Calculated properties

compound & symmetry & experiment & functional & enthalpy of formation [eV atom⁻¹] \\
\hline
SrCu & P6$_3$/mmc & - & r2SCAN meta-GGA & -0.08 \\
VMnB$_2$ & C2/c & - & r2SCAN meta-GGA & -0.63 \\
AgZnBS3 & C2221 & - & r2SCANh & -0.56 \\
N2Se2S4O4 & P1 & - & r2SCAN+D4 & -0.24 \\
SrC$_2$-II & - & SrC2 (tetragonal, I4/mmm): formation enthalpy = -84 kJ/mol & HSE06 hybrid DFT & -0.01 \\
KMgAlF$_6$ & Imma & - & DFT (PBE) & -3.41 \\
NiTeO4 & Pnc2 & - & r2SCAN+U & -1.20 \\
Cd$_3$FeO$_5$ & P1 & - & r2SCAN+U & -1.23 \\
chalcopyrite CdGeAs$_2$ & - & formation enthalpy = -64.8 kJ/mol & r2SCAN meta-GGA & -0.15 \\
SbCl5·H2O & P1 & - & optB86b-vdW & -0.84 \\
B2 KI & - & KI (Fm-3m): formation enthalpy = -327.9 kJ/mol (298 K) & DFT (PBE) & -1.43 \\
VRe2 & I4/mmm & - & r2SCAN meta-GGA & -0.25 \\